DFT results

[r2SCAN] Si (elemental silicon), boron–vacancy pair (v_Si–B_Si), charge 0, Cs symmetry, local vibrational mode: the 2nd highest of 2: Δω_harm (¹¹B→¹⁰B at defect B) = 26.6 1/cm, ²⁸Si→³⁰Si isotope shift of the harmonic frequency for one Si atom 2.03 Å from the defect's B = -3.1 1/cm
[LAK on r2SCAN geometries] a-InGaZnO4, O atom (bonded to 2 In and 2 Zn; 3.17 Å from the defect) at an O vacancy holding one H (charge +1; as H on metal; the missing O was bonded to 1 In and 2 Zn; nearest metals Zn at 2.0 Å, In at 2.1 Å, Zn at 2.3 Å, Ga at 2.8 Å and Ga at 3.0 Å) (remark: such values missed their lab check; a learned potential made the glass): C_Q (e²qQ/h) of ¹⁷O = 3.07 MHz
[r2SCAN] In-Zn-O in the amorphous phase (In:Zn at. ratio 1:3), Zn atom (bonded to 4 O; to 3 O without the defect; 2.60 Å from the defect) at an O vacancy holding two H (charge +2; as one H on metal and a hydroxyl; the missing O was bonded to 2 In and 2 Zn; nearest metals Zn at 1.8 Å, Zn at 2.3 Å, In at 2.5 Å, In at 2.6 Å and Zn at 2.8 Å) (remark: such values missed their lab check; a learned potential made the glass): C_Q (e²qQ/h) of ⁶⁷Zn = 39.6 MHz, EFG asymmetry parameter η = 0.14
[harmonic transition-state theory on RPBE//rev-vdW-DF2] elementary step CHCCHC* → 2CHC* on the Ru(10-11) surface: log10 k_fwd (s⁻¹) at 200 °C = 3.7, log10 k_fwd (s⁻¹) at 300 °C = 5.4, log10 k_fwd (s⁻¹) at 400 °C = 6.7, log10 of the backward rate constant in site⁻¹ s⁻¹ at 300 °C and unit coverages = 2.2
[HSE06 on r2SCAN geometries] In-Zn-O in the amorphous phase (In:Zn at. ratio 1:2), O atom (bonded to 3 In and 1 Zn at 2.01 to 2.24 Å), melt-quench model no. 2, without defects (remark: such values missed their lab check; a learned potential made the glass): C_Q (e²qQ/h) of ¹⁷O = 3.49 MHz
[RPBE//rev-vdW-DF2] Ir(211) bearing an acac adlayer, 1.82 nm² cell, acac: acetylacetonate (remark: not checked against measurements; lies above a mixture of thinner and denser layers in rev-vdW-DF2): average formation energy ΔE_form per adsorbed species at 3.3 adsorbates/nm², with gaseous CH4, H2O and H2 as references = 6.67 eV
[TASK on r2SCAN geometries] bismuth-doped 3C-SiC (F-43m) with [Bi_C] = 7.6×10²⁰ cm⁻³ (1.56% of that sublattice), periodically doped with neutral impurities, r2SCAN cell parameters from before doping, excluding SOC (remark: not checked against measurements): number of free electrons per dopant atom = 1
[rev-vdW-DF2] bare monoclinic HfO2(-111), ordered monolayer of the amine C12H27N (R-NH2 → RNH2*, R = dodecyl), 2.29 molecules per nm², 1 per cell (remark: this kind of calculation missed its lab check; such changes were mostly too negative): coating-induced work function change Δφ from the vacuum level shift under flat-band conditions = -1.70 eV
[rev-vdW-DF2//r2SCAN+rVV10] pristine (100) surface of TiN, MoO2Cl2 adsorbed on a full inhibitor layer of CF3COOH (bound by CF3COOH → C2O2F3* + ½ H2; 5.6 per nm²), in-plane cell area 1.78 nm² (remark: not checked against measurements): molecular adsorption energy (negative if bound) = -0.21 eV
[HSE06 on r2SCAN geometries] In-Ga-O in the amorphous phase (In:Ga at. ratio 3:1), In atom (bonded to 5 O at 2.07 to 2.34 Å), melt-quench model no. 3, without defects (remark: such values missed their lab check, which had only other elements; a learned potential made the glass): indium-115 quadrupolar coupling C_Q = -274 MHz
[HSE06] F on O's site in amorphous In-Ga oxide (In:Ga = 1:1), at an O site originally bonded to Ga at 1.84 Å, Ga at 1.85 Å, In at 2.18 Å (remark: a learned potential made the glass; not checked against measurements; one site in one model): E_c − ε(-/+) = -0.91 eV
[rev-vdW-DF2] SiI3* on Si-terminated TaSi2(10-12) (remark: this method missed its lab check; some starts fell apart, so it may be short-lived): formation energy relative to HI(g), SiH4(g) and H2(g) = -3.55 eV
[r2SCAN] GaN (gallium mononitride), lithium substituting for gallium (Li_Ga), charge state -2: minimum principal value of the onsite force-constant tensor Φ_ii of the lithium atom = 5.5 eV/Å², intermediate principal value of the onsite force-constant tensor Φ_ii of the lithium atom = 6.1 eV/Å², on-site IFC of Li (stiffest axis) = 6.1 eV/Å²
[HISS] sapphire (aluminum(III) oxide), missing oxygen atom (v_O), spin magnetic moments of 1 and 0 μB in charge states +1 and 0, respectively (remark: such values missed their lab check): FWHM at 0 K of the luminescence from electron capture by a centre of charge +1 = 0.78 eV, emission bandwidth at 0 K for hole capture by a center of charge 0 = 0.82 eV
[r2SCAN+rVV10//rev-vdW-DF2] elementary step Mo(CH2CHCH2)* + O* → Mo(CH2CCH2)* + OH* on Mo(321) (remark: this method puts whole depositions too far uphill): reaction energy at infinite separation of the adsorbed species = 0.66 eV
[r2SCAN+rVV10] Y/Sb-substituted TiO2 with the α-PbO2 crystal structure (1 Ti-site Y and 1 Ti-site Sb per 8 f.u.), most stable configuration found, fully relaxed cell, C2 symmetry (remark: not checked against measurements; the α-PbO2-type cell's phonons weren't tested): smallest unit cell dimension = 4.663 Å, middle value of the three lattice constants = 4.992 Å, longest lattice parameter = 5.567 Å, V per formula unit = 32.40 Å3, largest displacement magnitude u_max from ideal positions = 0.34 Å
[transition-state theory on optB88-vdW//r2SCAN+rVV10] a-SiO2 (4.1 OH/nm²), reaction [C4H6O2]H* + RuO4 → [C4H6O2]ORuO2(OH)* at a full inhibitor layer of butanoic acid (bound by nPrCOOH + OH* → C4H7O2* + H2O; 3.4 per nm²), less one molecule per cell,, at a gas pressure of 10 Pa, in a 1.45 nm² simulation cell (remark: not checked against measurements; one patch of a glass that a learned potential made; the slab has a lower form; with estimated vibrations): log10 of the net rate per site in s⁻¹ at 150 °C, ignoring competing reactions = -5.5, log10 of the net rate per site in s⁻¹ at 250 °C, ignoring competing reactions = -5.1, log10 of the net rate per site in s⁻¹ at 350 °C, ignoring competing reactions = -6.2
[rev-vdW-DF2] an adlayer of atomic O on Al/Sc-terminated Al3Sc(111), 1.16 nm² cell: work function at an adsorbate density of 0.9 nm⁻² = 4.43 eV, Bader net charge per adsorbed species (mean) at 0.9/nm² = -1.65 e, work function at an adsorbate density of 13.8 nm⁻² = 5.31 eV
[r2SCAN] (21-33) twin boundary in WC-type WC (remark: not checked against measurements): grain boundary energy = 3.857 J m-2, excess volume per unit interface area = 0.26 Å
[HSE06] C in Fd-3m, As on C's site next to a vacancy of C, charge +1, spin 1, about D3d symmetry, nucleus: As with 6 C at 2.02 Å, part of the defect, 2.02 Å from the atom with the most spin (remark: the isotropic part lacks core polarization; in a test radical the isotropic part was over 25% off the all-electron value): smallest-magnitude principal value of the ⁷⁵As hyperfine tensor = -246 MHz, intermediate-magnitude principal value of the ⁷⁵As hyperfine tensor = -260 MHz, largest-magnitude principal value of the ⁷⁵As hyperfine tensor = -260 MHz
[RPBE//rev-vdW-DF2] the reaction Al(N(CH3)2)3* + TiF4* → Al(N(CH3)2)3F* + TiF3* on Al-terminated Al3Ti(110) (remark: only an estimate, as no saddle converged): activation barrier with respect to the separately adsorbed reactants = 1.38 eV
[scalar-relativistic PBE0] S + Mn system (two neutral atoms in free space), ΔE = E_pair − ΣE_atom, lowest electronic state identified (remark: not checked against measurements): interatomic potential at 0.2 Å = 7680.3 eV, interatomic potential at 0.25 Å = 4893.6 eV, interatomic potential at 0.3 Å = 3203.2 eV, interatomic potential at 0.35 Å = 2178.1 eV, interatomic potential at 0.4 Å = 1529.9 eV, interatomic potential at 0.45 Å = 1101.4 eV
[rev-vdW-DF2] MeCHO adsorbed on bare θ-TaN(0001), ending in Ta, molecular adsorption, coverage 1.12 nm⁻² (remark: the same calculation in r2SCAN+rVV10 missed its lab check; the surface is metastable, as it has a lower form): adsorption energy (negative if bound) = -2.97 eV
[rev-vdW-DF2//r2SCAN+rVV10] initially bare α-MoO3(010), after adsorbing 0.8 HF per nm², 1.29 nm² cell (remark: the slab may be too thin): vacuum level offset between the modified and unmodified surfaces (modified minus unmodified), referenced to the bulk-like region of the slab = -0.02 eV
[ωB97M-V//ωB97X-D3(BJ)] dissociative attachment process e + TaO(OH) → O⁻ + Ta(OH) in the gas phase (remark: not checked against measurements; spin-contaminated): thermodynamic threshold (T = 0 K) = 6.52 eV
[r2SCAN+rVV10] Ga-doped polar orthorhombic Hf0.5Zr0.5O2 (Pca2₁) with Ga on 12.5% of cation sites and charge-compensating vacancies on 3.12% of O sites, zero external stress, random alloy modelled by one Hf14Zr14Ga4O62 SQS: mean Z* of Ga = 3.44 e, mean Z* of Hf = 5.16 e, mean Z* of Zr = 5.25 e, mean Z* of O = -2.57 e
[r2SCAN-D4/SMD//B3LYP-D4 with no outer waters] the aqueous conversion of [Cu(C3H6NO2)(H2O)4]⁺ (octahedral, doublet, ligand bound by 1 amine N and 1 carboxyl O) to [Cu(C3H6NO2)(H2O)3]⁺ (square pyramidal, doublet, ligand bound by 1 amine N and 1 carboxyl O), balanced by liquid water; ligand, in any protonation state: L-alaninate (remark: not checked against measurements): standard Gibbs energy change at 25 °C = 0.2 kJ mol⁻¹
[HSE06] Ge (germanium), interstitial hydrogen atom neighboring a substitutional nitrogen impurity (H_i–N_Ge), lowest-energy configuration for each charge state: ε(-/0) − E_v = 0.73 eV, rate of change with pressure of E_T − E_V for the (0/-1) level = 36 meV/GPa, d[E_C − ε(0/-1)]/dP = 15 meV/GPa
[optB88-vdW//rev-vdW-DF2] HF* + O* → OH* + F* on Co(0001) (remark: the same calculation in rev-vdW-DF2 missed its lab check; a lower minimum lies just before the saddle; the top lies below the separated reactants or products): activation barrier with respect to the separately adsorbed reactants = -0.16 eV
[PBEsol on rescaled r2SCAN geometries] Al (aluminium) in Fm-3m, interstitial-interstitial B–N complex, 108-site cell, pair separation 4.38 Å, no common host neighbours, B with 6 and N with 4 Al neighbours (remark: not checked against measurements; takes r2SCAN's k-mesh correction, which is too large for this functional): E_bind (> 0 attractive, < 0 repulsive) = -0.041 eV
[scalar-relativistic ωB97M-V] Ne + Zn system (two neutral atoms in free space), ΔE = E_pair − ΣE_atom, lowest electronic state identified (remark: not checked against measurements): interatomic potential at 2.8 Å = 0.073 eV, interatomic potential at 3 Å = 0.032 eV
[ωB97X-D3(BJ)] gaseous GeH3Br⁻, doublet, anion of: bromogermane: zero-point vibrational energy (ZPVE) = 0.562 eV, lowest vibrational frequency in the harmonic approximation = 113 1/cm, maximum harmonic wavenumber ν̃_max = 2035 1/cm